orthorhombic InAl2P3 in Cmc21, (100) surface plane, 6.0 Å thick layer by rev-vdW-DF2 -> valence band maximum below the vacuum level 5.89 eV
InAl2As3 in I-4m2, (100) surface, 6.2 Å film by SCAN -> valence band maximum below the vacuum level 5.31 eV
tetragonal Ga2SbBi in I-42d, (110) surface plane, 8.9 Å thick layer by HSE06 -> valence band maximum below the vacuum level 4.56 eV
rhombohedral BeTiCTe in R3m, (11-20) surface plane, 5.0 Å thick layer by PBE (remark: doubtful: the cells may differ in a second way, such as a distortion that only some of them made, so their differences needn't come from the stated change) -> valence band maximum below the vacuum level 4.18 eV
GaF3 in R-3c, (10-10) surface, 5.7 Å film by PBEsol -> valence band maximum below the vacuum level 9.73 eV
MgSiAs2, slab cut parallel to the (11-20) plane, ≈10-Å-thick layer with the outermost As substituted by Bi, indices in the ordered crystal's lattice basis by PBEsol -> valence band maximum below the vacuum level 4.44 eV
ScLuO3, (001) film, about 12 Å thick (on the ordered crystal's own axes), with Se for the outermost O by rVV10 -> valence band maximum below the vacuum level 5.02 eV
1T-SnSSe, isolated sheet, 3 monolayers by PBE+D3(BJ) (remark: doubtful) -> valence band maximum below the vacuum level 6.34 eV
β-GaAlO3, (100) surface plane, 17.5 Å thick layer by HSE06@PBE -> valence band maximum below the vacuum level 8.18 eV
tetragonal Li4PH in I41/a, (001) surface plane, 15.1 Å thick layer by r²SCAN -> valence band maximum below the vacuum level 3.50 eV
trigonal Cu2InScO4 in P-3m1, (11-20) surface plane, 8.1 Å thick layer by LDA -> valence band maximum below the vacuum level 4.73 eV
zinc-blende HgSe, (110) surface plane, 8.7 Å thick layer by PBEsol -> valence band maximum below the vacuum level 5.29 eV; vs measured: HgSe (F-43m): ionisation energy 5.8 eV (photoelectric threshold)
monoclinic HfO2 in C2/m, (100) surface plane, 18.9 Å thick layer by r²SCAN -> valence band maximum below the vacuum level 5.91 eV
InGa2Al2As5 in R3m, (11-20) surface, 4.1 Å film by PBEsol -> valence band maximum below the vacuum level 5.39 eV
orthorhombic perovskite SrHfO3 in Pnma, (100) surface plane, 11.5 Å thick layer by LDA -> valence band maximum below the vacuum level 5.96 eV
GaSb, slab cut parallel to the (110) plane, roughly 9 angstroms thick by HSE06@PBE -> valence band maximum below the vacuum level 4.82 eV